Simulation summary

rev-vdW-DF2 gives CH₃C(CH₃)NH adsorbed on the Mo (110) facet a minimum adsorbate–surface C–Mo distance of 2.24 Å, a minimum adsorbate–surface H–Mo distance of 2.12 Å, a minimum adsorbate–surface N–Mo distance of 2.17 Å, a d_max(C-C) within the adsorbate of 1.53 Å and an intra-adsorbate C–N bond length of 1.48 Å. rev-vdW-DF2 predicts that CH3NC adsorbed on Mo/N-terminated β-Mo2N(001) has a minimum adsorbate–surface C–Mo distance of 2.14 Å, a minimum adsorbate–surface N–Mo distance of 2.20 Å, a longest carbon-nitrogen bond length in the adsorbate of 1.46 Å and an intra-adsorbate C–H bond length of 1.10 Å.